Calculated properties

r²SCAN+rVV10 run on Si(100)-(2×1), with one F on each dimer atom, etch step (*Ge)(*Si)SiF2 + HF(g) → (*Ge)SiF3 + *SiH (HF breaking the Si-Si back bond; once the site has reacted with 1 F2; Ge in place of one of the site's Si neighbours), 1.18 nm² cell (remark: this method missed its lab check on barriers) finished: activation barrier (from the adsorbed state) = 1.38 eV, transition-state energy (relative to the separated reactants) = 1.00 eV, reverse barrier = 2.30 eV, overall barrier (largest rise from any state to a later one) = 1.38 eV
r²SCAN+rVV10//rev-vdW-DF2 run on atomic H adsorbate on the Al termination of RuAl(100) after preadsorption of F to an areal density of 13.0 atoms/nm², 1.07 nm² cell (remark: the same calculation in rev-vdW-DF2 missed its lab check on clean surfaces; the surface itself rearranges) finished: formation energy (against H2(g)) = -0.54 eV, change in adsorption energy from the clean surface (positive if weaker) = -0.44 eV
DFT (r2SCAN) run on In-Ga-Zn oxide (amorphous, 1:1:2 metal atomic ratio), O atom (bonded to 1 Ga and 2 Zn; 2.95 Å from the defect) at interstitial H (charge -1; as a hydroxyl; nearest metals Zn at 2.4 Å, Zn at 2.4 Å, Zn at 2.5 Å, Ga at 2.8 Å and In at 3.0 Å) (remark: not checked against measurements; a learned potential made the glass; it may ionize in a larger cell; metals trap two of the electrons, and in HSE06 such forms are almost never as stable as charge +1; without the cell's charged background, about 0.2 eV higher per unit of positive charge; with the core hole its sign may differ) finished: initial-state O 1s binding-energy shift (relative to its element's mean in the defect-free film) = -0.54 eV, initial-state O 1s binding-energy shift (relative to the same atom without the defect) = 0.14 eV
transition-state theory on r²SCAN-D4//PBE0-D3(BJ) run on gas-phase reaction BH2(NEt2) → BH + HNEt2 (remark: not checked against measurements; the saddle lies below the separated products; the program warned about an electronic state) finished: log10 of the high-pressure rate constant in s⁻¹ (200 °C) = -39.9, log10 of the high-pressure rate constant in s⁻¹ (300 °C) = -29.8, log10 of the high-pressure rate constant in s⁻¹ (400 °C) = -22.7
r²SCAN ΔSCF on r²SCAN+rVV10 geometries run on am-HfO₂ with a surface OH concentration of 6.7 per nm², Ga atom (bonded to 3 C, and to O of the surface) of intact adsorbed GaEt3, coverage 0.84 per nm² (remark: not checked against measurements; one small patch, and a learned potential made the glass) finished: core-level Ga 2p3/2 binding-energy shift (relative to Ga bonded to 3 C in gaseous GaEt3) = -2.47 eV, initial-state part of the Ga 2p3/2 shift (relative to Ga bonded to 3 C in gaseous GaEt3) = -1.41 eV, final-state (screening) part of the Ga 2p3/2 shift (relative to Ga bonded to 3 C in gaseous GaEt3) = -1.06 eV
LC-ωPBE-D3(BJ)/SMD//B3LYP-D4 run on the aqueous cleavage of the P-O bond of PO(OH)2-OPO(OH)2 (a cluster model of phosphosilicate glass) by HF with H3O⁺, 3 further explicit waters, etchant at 1 mol/L, its parts already together, associative path (remark: this method missed its lab check) finished: Gibbs energy barrier at 25 °C (largest rise from the reactants or any minimum reached first) = 75.3 kJ/mol, log10 of the Eyring rate per bond in s⁻¹ (25 °C, 1 mol/L of preassociated etchant) = -0.4
harmonic transition-state theory on optB88-vdW//rev-vdW-DF2 run on conversion of Ta(NH₂)Cl₅* to Ta(HCl)(NH)Cl₄* on N-terminated ε-TaN(10-11) (remark: the same calculation in rev-vdW-DF2 missed its lab check on barriers; the barrier may be too low, as DFT didn't follow the whole path) finished: log10 of the forward rate constant in s⁻¹ (200 °C) = -4.0, log10 of the forward rate constant in s⁻¹ (300 °C) = -0.8, log10 of the forward rate constant in s⁻¹ (400 °C) = 1.4, log10 of the backward rate constant in s⁻¹ (300 °C) = 2.0
HSE06-D3(BJ) on r²SCAN+rVV10 geometries run on single N atom on freestanding pristine hexagonal 2L-SiO₂, at its deepest site (remark: a lower state that displaces an atom of the sheet isn't counted) finished: net spin moment = 3 μB, calculated gap between the filled and empty levels at Γ (in a periodic sheet of 84 atoms) = 5.13 eV